Simulation summary

Within r²SCAN-L, Co3NiO8 [R-3m] is found to have a DOS near E_F (about ±0.4 eV) of 0.646 states/eV per atom, a spin polarization near the Fermi level of -62.80 % and a highest spin moment of any atom of 0.686 Bohr magnetons.

Within GGA-PBEsol, monoclinic La₃YAu₄Ge₄ [C2/m] is found to have a DOS near E_F (about ±0.4 eV) of 0.481 states/eV per atom and a mixing energy relative to LaAuGe and YAuGe in the P63/mmc structure of 2.188 meV per atom.

Within DFT-LDA, a neutral tin monovacancy in Heusler ZrRu₂Sn (32-site supercell) is found to have a DOS near E_F (about ±0.4 eV) of 0.658 states/eV per atom.

Within rVV10, hexagonal iron monoboride [P6̄m2] is found to have a DOS near E_F (about ±0.4 eV) of 0.531 states/eV per atom.

Within HSE, a neutral carbon monovacancy (next to 3 Hf and 3 Ta) in trigonal HfTa₃C₂As₂ [P3m1] (32-site supercell) is found to have a DOS near E_F (about ±0.4 eV) of 0.280 states/eV per atom.

triclinic PtAgCu₈Al₂ [P1] was studied in DFT-LDA, where its DOS near E_F (about ±0.4 eV) equals 0.276 states/eV per atom.

Within r²SCAN, a neutral zinc monovacancy in cubic BaCaMgZn [F4̄3m] (32-site supercell) is found to have a DOS near E_F (about ±0.4 eV) of 0.828 states/eV per atom.

Within GGA-PBEsol, a bismuth-for-germanium substitution (5-fold site) in tetragonal ZrNi₂Ge₃ [I4/mmm] (1/12 substitution) is found to have a DOS near E_F (about ±0.4 eV) of 0.427 states/eV per atom.

Within OFR2, Z phase (NbCrN) is found to have a DOS near E_F (about ±0.4 eV) of 0.386 states/eV per atom.

tetragonal Fe₃Co₃Pt₂Ni₂ [P4mm] was studied in GGA-PBEsol, where its DOS near E_F (about ±0.4 eV) equals 1.024 states/eV per atom, its spin polarization near the Fermi level equals -48.46 % and its highest spin moment of any atom equals 2.792 Bohr magnetons.

A neutral zinc monovacancy (8-fold site) in rhombohedral Ba₄Zn₃ [R3̄m] (28-site supercell) was studied in HISS, where its DOS near E_F (about ±0.4 eV) equals 0.941 states/eV per atom.

Within r²SCAN, tetragonal Ba₂Au₃Zn₄Sn [P4̄m2] is found to have a DOS near E_F (about ±0.4 eV) of 0.469 states/eV per atom.

Within r²SCAN, tetragonal HfTi₃Nb₂N₆ [P4/mmm] is found to have a DOS near E_F (about ±0.4 eV) of 0.406 states/eV per atom.

A neutral niobium monovacancy (site 4 of 4) in monoclinic Nb₄WSe₁₀ [Cm] (45-site supercell) was studied in r²SCAN, where its DOS near E_F (about ±0.4 eV) equals 0.573 states/eV per atom.

A phosphorus-for-nitrogen substitution (site 1 of 5) in triclinic Ti₂Nb₄CN₅ [P1] (1/15 substitution) was studied in HSE12s, where its DOS near E_F (about ±0.4 eV) equals 0.324 states/eV per atom.

A neutral yttrium antisite on the aluminum site (site 2 of 2) in tetragonal Y₅ScAl₄ [P4/mmm] (40-site supercell) was studied in vdW-DF2, where its DOS near E_F (about ±0.4 eV) equals 0.814 states/eV per atom.